the reaction Rh(cyclo[CH2CH2CHCHCH2CHCHCH])(EtCp)* → Rh(EtCp)* + cyclo[CH2CH2CHCHCH2CHCHCH]* on Rh(111) was studied in rev-vdW-DF2 (remark: DFT didn't follow the whole path), where its Rh-C distance in the transition state (breaking bond) equals 2.46 Å, its magnitude of the transition state's imaginary frequency (rigid slab) equals 82 cm-1, its net Bader charge on the adsorbate in the transition state equals -0.32 e and its zero-point correction to the forward barrier equals -0.02 eV.